First-principles data

- KAlICl3 [Pna21]: r²SCAN formation energy from the elements -1.79 eV atom⁻¹
- CsNO$_2$ [Amm2]: r2SCANh magnetic moment 0.00 μB per atom
- Sb2Te3 [C2/c]: r2SCAN+D4 mass per unit volume 6.58 g/cm^3, decomposition energy ΔE$_d$ (compound minus competing phases) 139 meV/atom, Fermi-level density of states 0.27 per eV per atom; vs experimental value: Sb2Te3 (rhombohedral, R-3m): density = 6.5 g/cm³
- Pb$_2$Lu$_2$O$_5$ [P2$_1$/m]: HSE formation energy from the elements -2.38 eV atom⁻¹
- Ba$_2$Cd$_3$Al [P6$_3$/mmc]: r2SCAN+rVV10 mass per unit volume 6.25 g/cm^3, decomposition energy ΔE$_d$ (compound minus competing phases) 31 meV/atom, crystal binding energy relative to isolated atoms 2.35 eV atom⁻¹, Fermi-level density of states 0.56 per eV per atom
- MgB$_2$Te$_2$Cl$_2$ [P3m1]: r2SCAN+rVV10 magnetic moment 0.00 μB per atom
- Li$_3$BeO(PO$_4$) [P2$_1$]: r²SCAN magnetic moment 0.00 μB per atom
- CaMnZnGe2 [I-4m2]: r²SCAN formation energy from the elements -0.45 eV atom⁻¹
- BaSnS3 [Imma]: HSE calculated bandgap 0.46 eV
- GdPtCu$_4$ [F$\bar{4}$3m]: r2SCAN+rVV10 atomic volume 14.2 Å^3/atom
- Ta$_4$Ni$_{11}$ [C2/m]: GGA-PBE formation energy from the elements -0.36 eV atom⁻¹
- Ca$_2$Mg$_{17}$ [R$\bar{3}$m]: r²SCAN magnetic moment 0.00 μB per atom